Calculations on Rb2K2AgAuSb2 (Pm, no. 6) with HSE06 yield a V/N of 36.6 Å3/atom.